Simulation summary

Crystal	System	Functional	Remark	Result
B-substituted Ga0.75Sc0.25N in the zinc blende structure, with a B cation site fraction of 2.08%	stress-free, one quasi-random Ga35Sc12BN48 cell	r2SCAN meta-GGA	not checked against measurements	lattice constant a 4.574 Å
wurtzite Al0.75Sc0.25N with Si on 18.8% of the cation sites and compensating vacancies on 6.25% of the cation sites	stress-free, one quasi-random Al24Sc12Si9N48 cell	DFT (PBEsol)	not checked against measurements	lattice constant a 3.233 Å; lattice constant c 4.826 Å
Hf0.5Zr0.5O2:Ce (Pca2₁, Ce on 6.25% of cation sites)	(111) film at +2% biaxial strain, one quasi-random Hf15Zr15Ce2O64 cell	r2SCAN+rVV10	not checked against measurements	lattice constant a 5.315 Å; lattice constant b 5.113 Å; lattice constant c 5.126 Å
wurtzite AlN with Sr on 12.5% of the cation sites and Zr on 12.5% of the cation sites	stress-free, one quasi-random Al36Sr6Zr6N48 cell	r2SCAN+rVV10	not checked against measurements	lattice constant a 3.277 Å; lattice constant c 5.166 Å
wurtzite AlN containing 45.8 at.% scandium relative to total cations	stress-free, one quasi-random Al26Sc22N48 cell	r2SCAN+rVV10	-	lattice constant a 3.341 Å; lattice constant c 4.919 Å
w-Al0.917Gd0.083N with a 180° domain wall on (10-10)	the zigzag inversion boundary IDB*, one random arrangement of 216 sites	r2SCAN+rVV10	-	lattice constant a (of a single domain) 3.165 Å; lattice constant c (of a single domain) 5.048 Å
AlN (wurtzite), Sr content 25% and Ti content 25% of cation sites	stress-free, one quasi-random Al24Sr12Ti12N48 cell	DFT (PBEsol)	not checked against measurements	lattice constant a 3.373 Å; lattice constant c 5.220 Å
Pca2₁ HfO2 with Ce on 6.25% of cation sites, the dopants filling neighbouring cation planes one after another along b	stress-free, Hf30Ce2O64 cell	HSE06 hybrid DFT	not checked against measurements	lattice constant a 5.265 Å; lattice constant b 5.060 Å; lattice constant c 5.086 Å